DFT results

compound; case; method; remark; minimum non-bonding separation of adsorbate Xe from surface Zn [angstrom]; largest adsorption-induced change in Xe-F bond length [angstrom]
XeF2 adsorbed on hydroxylated wurtzite ZnO(0001), with 5.6 bridging OH per nm²; coverage 0.92 per nm², intact; r2SCAN+rVV10; "the slab has an unscreened polarization field; at best metastable, as a reacted form is lower in r2SCAN+rVV10"; 3.68; 0.017